DFT results

(1 0 0) Ag₇Al surface (I4/mmm), 8.1 Å film
functional: DFT-HSE06
density of states within about 0.2 eV of the Fermi level: 0.308 states/eV per atom

AgCu₂PS₄ (Pmn2₁), Pd-for-Cu substitution (Pd(Cu)), 6.25% Pd
functional: DFT-PBEsol
remark: doubtful: the moment doesn't fit the electron count, so bands are partly filled on this k-mesh
calculated widest gap near the Fermi level: 0.901 eV
calculated gap between filled and empty levels: 0.000 eV

(0 1 0) Hf₂MoPtSi₂ surface (Pmn2₁), 13.4 Å film
functional: DFT-PBEsol
surface energy: 2.81 J/m2

VCoGe (F-43m), neutral vanadium antisite on the Co site, 24-atom cell
functional: DD-r²SCANH
calculated widest gap near the Fermi level: 0.456 eV
calculated gap between filled and empty levels: 0.456 eV

Mg₂Cd₂ZnS₅ (Imm2)
functional: DFT-r2SCAN
electron effective mass: 0.22 m_e

Na2CdTiO4 (I-4), (100) surface, 5.1 Å film
functional: DFT-r2SCAN
surface energy: 0.78 J/m2

(0 1 0) BaCu₂Al surface (Pmmn), 3.5 Å film
functional: DFT-PBEsol
work function: 3.62 eV

TiRhCu₂ (I4/mmm)
functional: MACE-MPA-0 (machine-learned potential)
volume: 13.4 Å³/atom

Ba2IrGaN (P4/mmm)
functional: DFT (LDA)
formation energy: -0.54 eV/atom

chalcopyrite AgGaTe₂, Ta-for-Ag substitution (Ta(Ag)), 1 in 8
functional: DFT-PBEsol
substitution energy: 2.90 eV

Rh₈Co (I4/mmm)
functional: DFT-HSE06
remark: not the ground state
density of states within about 0.2 eV of the Fermi level: 0.785 states/eV per atom
spin polarisation near the Fermi level: -10.96 %
largest spin moment on one atom: 2.427 μB

ordered CdS₀.₆Te₀.₄ (Cm), N-for-S substitution (N(S)) (site 3 of 3), 1 in 9
functional: DFT-HSE06
calculated widest gap near the Fermi level: 1.117 eV
calculated gap between filled and empty levels: 0.000 eV
measured: CdS0.6Te0.4 (alloy): optical gap = 1.54 eV (film, direct allowed transition, Tauc plot)

(0 0 1) TaNiGe surface (Pnma), 3.6 Å film
functional: r²SCAN+rVV10
surface energy: 2.51 J/m2

CaLaAuZn (F-43m)
functional: DFT-r2SCAN
lattice constant a: 7.393 Å

TaMn2Ge (Fm-3m), (110) surface, 8.3 Å film
functional: PBEsol+DMFT
largest lasting moment of a d shell in the paramagnet: 2.961 μB
largest instantaneous moment of a d shell: 3.267 μB

rock-salt InSe, Li-for-In substitution (Li(In)), 1 in 16
functional: DFT (LDA)
density of states within about 0.4 eV of the Fermi level: 0.403 states/eV per atom